MnCo5 (P4/mmm) / r2SCAN / ε2 at 3 eV excluding the intraband (Drude) term 17 / ε2 at 5 eV excluding the intraband (Drude) term 5.4
lanthanum gallium silicide (La2GaSi3) (Pmm2) / r2SCAN / ε2 at 3 eV excluding the intraband (Drude) term 12 / ε2 at 5 eV excluding the intraband (Drude) term 7.6
iridium gallium germanide (IrGaGe2) (Cmcm) / r2SCAN / ε2 at 3 eV excluding the intraband (Drude) term 21 / ε2 at 5 eV excluding the intraband (Drude) term 15
ScTiCo2 (P4/mmm) / r2SCAN / ε2 at 0.5 eV excluding the intraband (Drude) term 11 / ε2 at 0.75 eV excluding the intraband (Drude) term 4.1 / ε2 at 1 eV excluding the intraband (Drude) term 6.8 / ε2 at 1.25 eV excluding the intraband (Drude) term 13 / ε2 at 1.5 eV excluding the intraband (Drude) term 17 / ε2 at 2 eV excluding the intraband (Drude) term 19
intermetallic Sc4CuAl3 (P4/mmm) / r2SCAN / ε2 at 3 eV excluding the intraband (Drude) term 12 / ε2 at 5 eV excluding the intraband (Drude) term 8.2
Hf2TiAlN (P4/mmm) / r2SCAN / ε2 at 3 eV excluding the intraband (Drude) term 20 / ε2 at 5 eV excluding the intraband (Drude) term 7.6
ScAuGe (P-6m2) / r2SCAN / ε2 at 3 eV excluding the intraband (Drude) term 19 / ε2 at 5 eV excluding the intraband (Drude) term 8.5
Ba2PtZn (Amm2) / r2SCAN / ε2 at 0.5 eV excluding the intraband (Drude) term 39 / ε2 at 0.75 eV excluding the intraband (Drude) term 33 / ε2 at 1 eV excluding the intraband (Drude) term 22 / ε2 at 1.25 eV excluding the intraband (Drude) term 18 / ε2 at 1.5 eV excluding the intraband (Drude) term 16 / ε2 at 2 eV excluding the intraband (Drude) term 11
intermetallic HfGaSn (Cmcm) / r2SCAN / ε2 at 3 eV excluding the intraband (Drude) term 18 / ε2 at 5 eV excluding the intraband (Drude) term 12
intermetallic LaFe2Al3 (P6/mmm) / r2SCAN / ε2 at 0.5 eV excluding the intraband (Drude) term 23 / ε2 at 0.75 eV excluding the intraband (Drude) term 26 / ε2 at 1 eV excluding the intraband (Drude) term 27 / ε2 at 1.25 eV excluding the intraband (Drude) term 25 / ε2 at 1.5 eV excluding the intraband (Drude) term 18 / ε2 at 2 eV excluding the intraband (Drude) term 20
barium palladium tin antimonide (Ba2Pd4Sn3Sb) (P-4m2) / r2SCAN / ε2 at 3 eV excluding the intraband (Drude) term 6.8 / ε2 at 5 eV excluding the intraband (Drude) term 6.6
epsilon-NbN / r2SCAN / ε2 at 0.5 eV excluding the intraband (Drude) term 126 / ε2 at 0.75 eV excluding the intraband (Drude) term 93 / ε2 at 1 eV excluding the intraband (Drude) term 60 / ε2 at 1.25 eV excluding the intraband (Drude) term 59 / ε2 at 1.5 eV excluding the intraband (Drude) term 41 / ε2 at 2 eV excluding the intraband (Drude) term 19